Simulation summary

O vacancy near the amorphous ZrO2/amorphous Al2O3 interface, distance to interface 1 = 0.6 Å, in a-ZrO2, Zr coordination number 3 / HSE (remark: one site in one model; not converged with the cell's size; this method missed its lab check) / Fermi level above the amorphous ZrO2 VBM at which charge states +1 and 0 have equal formation energy 4.02 eV / E_C − E_t (+1/0, a-ZrO2) 1.04 eV / Fermi level above the amorphous Al2O3 VBM at which charge states +1 and 0 have equal formation energy 4.07 eV / E_C − E_t (+1/0, a-Al2O3) 1.37 eV